According to ωB97M-V//ωB97X-D3(BJ), the gas-phase abstraction Si(CH3)3(N(CH3)2) + NH2 → Si(CH3)3(N(CH2)(CH3)) + NH3 (remark: this method missed its lab check on activation energies) has an enthalpy barrier at 298 K with respect to the free reactants on the doublet potential energy surface of 10.1 kJ mol⁻¹. At the PBE0-D3(BJ)//ωB97X-D3(BJ) level, the gas-phase protolysis SiF4 + H2O2 → SiF3OOH + HF (remark: the same calculation in ωB97M-V missed its lab check on activation energies) shows an activation enthalpy at 298 K relative to the separated reactants on the singlet surface of 108.2 kJ mol⁻¹. At the PW6B95-D3(BJ)//ωB97X-D3(BJ) level, the gas-phase silylation TaH3Cp2 + Si2H6 → TaH2(SiH3)Cp2 + SiH4 (remark: not checked against measurements) shows an activation enthalpy at 298 K relative to the separated reactants on the singlet surface of 155.4 kJ mol⁻¹. According to PW6B95-D3(BJ)//ωB97X-D3(BJ), the gas-phase oxygen transfer Mo(EtCp)2 + N2O → MoO(EtCp)2 + N2 (remark: the same calculation in ωB97M-V missed its lab check on activation energies; a far lower saddle may exist) has an activation enthalpy at 298 K relative to the separated reactants on the singlet surface of -83.3 kJ mol⁻¹. At the ωB97M-V//ωB97X-D3(BJ) level, the gas-phase reaction Rh(hfac)(CO) + CH₃CH₂I → Rh(C₂H₅)(hfac)I(CO) (hfac: hexafluoroacetylacetonate) (remark: this method missed its lab check on activation energies; backside and radical paths weren't searched) shows an activation enthalpy at 298 K relative to the separated reactants on the singlet surface of -37.0 kJ mol⁻¹. At the PBE0-D3(BJ)//ωB97X-D3(BJ) level, the isolated-molecule (gas-phase) reaction Al(CH₃CH(CH₃)O)(CH₃)Cl + HCl → Al(CH₃CH(CH₃)O)Cl₂ + CH₄ (remark: the same calculation in ωB97M-V missed its lab check on activation energies) shows an activation enthalpy at 298 K relative to the separated reactants on the singlet surface of 2.1 kJ mol⁻¹. According to CCSD(T)//ωB97X-D3(BJ), gas-phase protolytic ligand exchange between SnCl₄ and (CH₃)₂NNH₂ forming Sn(CH₃N(CH₃)NH)Cl₃ and HCl (remark: the same calculation in ωB97M-V missed its lab check on activation energies; the saddle lies below the separated products; its basis overbinds saddles with such heavy atoms, so the barrier is probably too low) has an activation enthalpy at 298 K relative to the separated reactants on the singlet surface of 45.1 kJ mol⁻¹. At the r2SCAN-D4//ωB97X-D3(BJ) level, the gas-phase oxidative addition Rh(hfac)(CO)2 + SiH2Cl2 → RhH(SiHCl2)(hfac)(CO)2 (hfac: hexafluoroacetylacetonate) (remark: the same calculation in ωB97M-V missed its lab check on activation energies) shows an activation enthalpy at 298 K relative to the separated reactants on the singlet surface of 38.3 kJ mol⁻¹. At the CCSD(T)//ωB97X-D3(BJ) level, the gas-phase reaction WCl5 + SiH3OH → W(OSiH3)Cl4 + HCl (second reactant: a molecular model of a lone silanol, in its smallest model; surface modeled: silica) (remark: not checked against measurements; strong spin-orbit coupling is left out; its basis overbinds saddles with such heavy atoms, so the barrier is probably too low) shows an enthalpy barrier at 298 K with respect to the free reactants on the doublet potential energy surface of -8.8 kJ mol⁻¹. At the PBE0-D3(BJ)//ωB97X-D3(BJ) level, the gas-phase ligand exchange Ti(N(CH3)2)2Cl2 + SiH3N(CH3)2 → Ti(N(CH3)2)3Cl + SiH3Cl (remark: not checked against measurements) shows an activation enthalpy at 298 K relative to the separated reactants on the singlet surface of 49.7 kJ mol⁻¹. According to PBE0-D3(BJ)//ωB97X-D3(BJ), the oxidative addition RuH₂(PF₃)₃(g) + CH₃CH₂I(g) → RuH₂(C₂H₅)I(PF₃)₃(g) (remark: the same calculation in ωB97M-V missed its lab check on activation energies; backside and radical paths weren't searched) has an activation enthalpy at 298 K relative to the separated reactants on the singlet surface of 62.4 kJ mol⁻¹. At the CCSD(T)//ωB97X-D3(BJ) level, the oxidative addition RhH(CO)₃(g) + HBr(g) → RhH₂Br(CO)₃(g) (remark: the same calculation in ωB97M-V missed its lab check on activation energies; its basis overbinds saddles with such heavy atoms, so the barrier is probably too low) shows an activation enthalpy at 298 K relative to the separated reactants on the singlet surface of 8.1 kJ mol⁻¹. At the PBE0-D3(BJ)//ωB97X-D3(BJ) level, the gas-phase proton-transfer reaction Ta(CH₃)₂Cl₂I + HI → Ta(CH₃)Cl₂I₂ + CH₄ (remark: the same calculation in ωB97M-V missed its lab check on activation energies) shows an activation enthalpy at 298 K relative to the separated reactants on the singlet surface of 24.0 kJ mol⁻¹. According to PW6B95-D3(BJ)//ωB97X-D3(BJ), the gas-phase silylation Ru(Me-amd)2(CO)2 + SiH2Cl2 → Ru(Me-amd)(SiHCl2)(CO)2 + HMe-amd (HMe-amd: N,N'-dimethylacetamidine, Me-amd: N,N'-dimethylacetamidinate) (remark: not checked against measurements; part of the path wasn't followed, so the barrier may be higher) has an activation enthalpy at 298 K relative to the separated reactants on the singlet surface of 41.2 kJ mol⁻¹. According to PBE0-D3(BJ)//ωB97X-D3(BJ), the gas-phase protolysis Ir(CH2CHCHCH2)Cp + HCOOH → Ir(CH2CHCHCH2)(HCOO) + CpH (remark: the same calculation in ωB97M-V missed its lab check on activation energies; the saddle lies below the separated products) has an activation enthalpy at 298 K relative to the separated reactants on the singlet surface of 126.6 kJ mol⁻¹. According to PBE0-D3(BJ)//ωB97X-D3(BJ), the gas-phase proton-transfer reaction SiHCl₃ + PH₃ → PH₂SiCl₃ + H₂ (remark: the same calculation in ωB97M-V missed its lab check on activation energies) has an activation enthalpy at 298 K relative to the separated reactants on the singlet surface of 204.4 kJ mol⁻¹. At the PBE0-D3(BJ)//ωB97X-D3(BJ) level, gas-phase protolytic ligand exchange between In(CH₃)₃ and HN(CH₃)₂ forming In(N(CH₃)₂)(CH₃)₂ and CH₄ (remark: the same calculation in ωB97M-V missed its lab check on activation energies) shows an activation enthalpy at 298 K relative to the separated reactants on the singlet surface of 48.9 kJ mol⁻¹. According to ωB97M-V//ωB97X-D3(BJ), the gas-phase proton-transfer reaction Mo(CH₃O)₂Cl₃ + CH₃OH → Mo(CH₃O)₃Cl₂ + HCl (remark: this method missed its lab check on activation energies; the saddle lies below the separated products) has an enthalpy barrier at 298 K with respect to the free reactants on the doublet potential energy surface of -16.4 kJ mol⁻¹. According to r2SCAN-D4//ωB97X-D3(BJ), the gas-phase reaction Hf(MeCp)2(CH3)2 + Si(OH)2(OSiH3)2 → Hf(OSi(OH)(OSiH3)2)(MeCp)2(CH3) + CH4 (second reactant: a molecular model of a geminal silanol; surface modeled: silica) (remark: not checked against measurements) has an activation enthalpy at 298 K relative to the separated reactants on the singlet surface of -5.1 kJ mol⁻¹. At the r2SCAN-D4//ωB97X-D3(BJ) level, the gas-phase oxidative addition Mo(EtCp)2 + SiH4 → MoH(EtCp)2(SiH3) (remark: the same calculation in ωB97M-V missed its lab check on activation energies; spin-contaminated) shows an activation enthalpy at 298 K relative to the separated reactants on the singlet surface of 36.1 kJ mol⁻¹. At the PBE0-D3(BJ) level, the gas-phase reaction SiH2(NEt2)2 + HF → SiH2F(NEt2) + HNEt2 (remark: not checked against measurements; the reactants first form a complex; the barrier from the reactants' complex may be much higher) shows a single-step enthalpy of the transition state relative to separated reactants at 298 K of -2.6 kJ mol⁻¹. According to r2SCAN-D4//ωB97X-D3(BJ), the gas-phase protolysis SnCl3F + HF → SnCl2F2 + HCl (remark: the same calculation in ωB97M-V missed its lab check on activation energies) has an activation enthalpy at 298 K relative to the separated reactants on the singlet surface of 31.7 kJ mol⁻¹. At the ωB97M-V//ωB97X-D3(BJ) level, the gas-phase protolysis Al(N(CH3)2)3 + PH3 → Al(N(CH3)2)2(PH2) + HN(CH3)2 (remark: this method missed its lab check on activation energies) shows an activation enthalpy at 298 K relative to the separated reactants on the singlet surface of 65.7 kJ mol⁻¹. At the ωB97M-V//ωB97X-D3(BJ) level, the oxidative addition Pt(CH₂CHCH₂)₂(g) + N₂H₄(g) → Pt(CH₂CHCH₂)₂(NH₂)₂(g) (remark: this method missed its lab check on activation energies; spin-contaminated) shows an activation enthalpy at 298 K relative to the separated reactants on the singlet surface of 223.2 kJ mol⁻¹. At the r2SCAN-D4//ωB97X-D3(BJ) level, the gas-phase protolysis Rh(EtCp)(chd) + HBr → Rh(chd)Br + EtCpH (EtCpH: 1-ethylcyclopentadiene, chd: 1,3-cyclohexadiene) (remark: the same calculation in ωB97M-V missed its lab check on activation energies; the saddle lies below the separated products) shows an activation enthalpy at 298 K relative to the separated reactants on the singlet surface of 36.8 kJ mol⁻¹. At the ωB97M-V//ωB97X-D3(BJ) level, Ta(CH₃O)₅ + Si₂H₆ → TaH(CH₃O)₄ + CH₃OSiH₂SiH₃ (gas-phase ligand exchange) (remark: not checked against measurements; the saddle lies below the separated products) shows an activation enthalpy at 298 K relative to the separated reactants on the singlet surface of 25.3 kJ mol⁻¹. At the ωB97M-V//ωB97X-D3(BJ) level, the insertion channel of the gas-phase SiCl₂ + Pt(CH₃)₂(CO)₂ reaction leading to Pt(SiCl₂CH₃)(CH₃)(CO)₂ (remark: this method missed its lab check on activation energies) shows an activation enthalpy at 298 K relative to the separated reactants on the singlet surface of -6.3 kJ mol⁻¹. According to ωB97M-V//ωB97X-D3(BJ), the vapor-phase conversion of Nb(CH₃O)₅ and OH into Nb(CH₃O)₄(HCHO) and H₂O by an abstraction mechanism (remark: this method missed its lab check on activation energies) has an enthalpy barrier at 298 K with respect to the free reactants on the doublet potential energy surface of -72.7 kJ mol⁻¹. At the r2SCAN-D4//ωB97X-D3(BJ) level, the gas-phase addition Mo((CH3)3CN)2Cl2 + HCl → Mo((CH3)3CNH)((CH3)3CN)Cl3 (remark: not checked against measurements) shows an activation enthalpy at 298 K relative to the separated reactants on the singlet surface of -6.2 kJ mol⁻¹. At the PBE0-D3(BJ)//ωB97X-D3(BJ) level, the gas-phase reaction MoCp2 + SiH(OSiH3)3 → MoH(Si(OSiH3)3)Cp2 (second reactant: a molecular model of a hydride; surface modeled: silica) (remark: not checked against measurements; spin-contaminated) shows an activation enthalpy at 298 K relative to the separated reactants on the singlet surface of 9.0 kJ mol⁻¹. According to PW6B95-D3(BJ)//ωB97X-D3(BJ), the abstraction reaction Ga(C₂H₅)₃ + Br → Ga(CH₃CH)(C₂H₅)₂ + HBr in the gas phase (remark: the same calculation in ωB97M-V missed its lab check on activation energies; the saddle lies below the separated products; a lower saddle may exist) has an enthalpy barrier at 298 K with respect to the free reactants on the doublet potential energy surface of 12.6 kJ mol⁻¹. According to ωB97M-V//ωB97X-D3(BJ), the gas-phase protolysis Cu(iPr-amd) + (CH3)3CNH2 → Cu((CH3)3CNH) + HiPr-amd (HiPr-amd: N,N'-diisopropylacetamidine, iPr-amd: N,N'-diisopropylacetamidinate) (remark: this method missed its lab check on activation energies; the saddle lies below the separated products) has an activation enthalpy at 298 K relative to the separated reactants on the singlet surface of -82.0 kJ mol⁻¹.